Simulation summary

formula & symmetry & case & method & remark & harmonic mean of the directional hole effective masses [m_0] \\
\hline
In$_2$GaP$_3$ & #8 & (001) in-plane biaxial strain of -1% & GLLB-SC & - & 0.227 \\
Ca$_2$Mg$_2$OF$_6$ & #59 & (001) in-plane biaxial strain of +1% & PBE+D3(BJ) & doubtful & 9.181 \\